First-principles data

r2SCAN predicts that Al$_{6}$CrTi [P4/mmm, tetragonal] has a magnetic moment per atom of 0.29 μB per atom. r²SCAN+rVV10 predicts that Rb$_{2}$AsTe$_{3}$ [P2, monoclinic] has a magnetic moment per atom of 0.00 μB per atom. PBE predicts that AuPt$_{2}$Hf$_{2}$ [P4/mbm, tetragonal] has a magnetic moment per atom of 0.00 μB per atom. r2SCAN gives TcK$_{2}$F$_{6}$ [P-3m1, trigonal] a magnetic moment per atom of 0.00 μB per atom. r2SCAN gives Li2TiO3 [Cmc21] a magnetic moment per atom of 0.00 μB per atom. r²SCAN+U predicts that Co$_{2}$LiF$_{6}$ [P1, triclinic] has a magnetic moment per atom of 0.11 μB per atom. r2SCAN predicts that AuK$_{2}$P [Cmcm, orthorhombic] has a magnetic moment per atom of 0.00 μB per atom. r²SCAN+rVV10 predicts that Cr$_{3}$K$_{2}$S$_{4}$ [Fmmm, orthorhombic] (remark: the magnetic order is undecided) has a magnetic moment per atom of 0.00 μB per atom. r2SCAN gives Fe$_{4}$MnVSi$_{2}$ [P4/mmm, tetragonal] a magnetic moment per atom of 0.00 μB per atom. r2SCAN gives Al$_{7}$InLa$_{3}$Sr [R3m, rhombohedral] a magnetic moment per atom of 0.00 μB per atom. r²SCAN+rVV10 gives Cs2PbBrF6 [C2/m] a magnetic moment per atom of 0.00 μB per atom. r2SCAN predicts that AlU$_{2}$C$_{2}$ [R-3m, rhombohedral] (remark: the magnetic order is undecided) has a magnetic moment per atom of 0.41 μB per atom. r²SCAN+rVV10 predicts that InCdBr$_{3}$ [Cmcm, orthorhombic] has a magnetic moment per atom of 0.00 μB per atom. r2SCAN gives Na2Pd4GeSb [Pmn21] a magnetic moment per atom of 0.00 μB per atom. r²SCAN+rVV10 gives CsK2Bi [F-43m] a magnetic moment per atom of 0.00 μB per atom. r2SCAN gives petedunnite (CaZnSi2O6) [C2/c] a magnetic moment per atom of 0.00 μB per atom. r2SCAN gives Th$_{7}$C$_{5}$ [Immm, orthorhombic] a magnetic moment per atom of 0.00 μB per atom. r²SCAN+rVV10 predicts that Fe$_{3}$Cd$_{2}$Ag$_{3}$S$_{8}$ [Cc, monoclinic] has a magnetic moment per atom of 0.31 μB per atom. r2SCAN predicts that CoWB [Pnma, orthorhombic] has a magnetic moment per atom of 0.00 μB per atom. r2SCAN gives CdTlBr$_{3}$ [Pnma, orthorhombic] a magnetic moment per atom of 0.00 μB per atom. r2SCAN predicts that ordered Mg$_{0.875}$Zn$_{0.125}$ [C2/m, monoclinic] has a magnetic moment per atom of 0.00 μB per atom. HSE06 gives BiFHfO3 [P4/nmm] a magnetic moment per atom of 0.00 μB per atom. PBE0 predicts that HgLuNaF$_{6}$ [P-3, trigonal] has a magnetic moment per atom of 0.00 μB per atom. r2SCAN gives Cs2ZnSn [Pmma] a magnetic moment per atom of 0.00 μB per atom. r2SCAN gives PbPdSr [P-62m, hexagonal] a magnetic moment per atom of 0.00 μB per atom. r²SCAN+rVV10 predicts that CsSnCl5 [P-1] has a magnetic moment per atom of 0.00 μB per atom. PBE predicts that Ni$_{12}$EuB$_{6}$ [R-3m, rhombohedral] has a magnetic moment per atom of 0.00 μB per atom. r2SCAN predicts that GaLi$_{2}$BO$_{4}$ [I-4, tetragonal] has a magnetic moment per atom of 0.00 μB per atom. r2SCAN predicts that NiNa$_{3}$H$_{5}$ [P4/nmm, tetragonal] has a magnetic moment per atom of 0.00 μB per atom. r²SCAN+U gives Rb3NiO2(O2)2 [C2] a magnetic moment per atom of 0.30 μB per atom. PBE predicts that VTaMg$_{2}$O$_{6}$ [R3, rhombohedral] has a magnetic moment per atom of 0.00 μB per atom. r²SCAN+rVV10 gives Na2LiSb [P63/mmc] a magnetic moment per atom of 0.00 μB per atom.